Crystal, Space group, System, Functional, "Distance of the lowest-energy site from the dislocation core centre, charge state 0 [Å]", "Excess Voronoi volume of its most stable site in the clean dislocation core, for charge state 0 [%]"
C, Fd-3m, "V_C at a 90° Shockley partial, Burgers vector 1/6⟨112⟩, line along ⟨110⟩, glide plane (111), core structure: glide set, with the double-period reconstruction, one defect per 10.1 Å of line", r2SCAN, 0.8, 3.4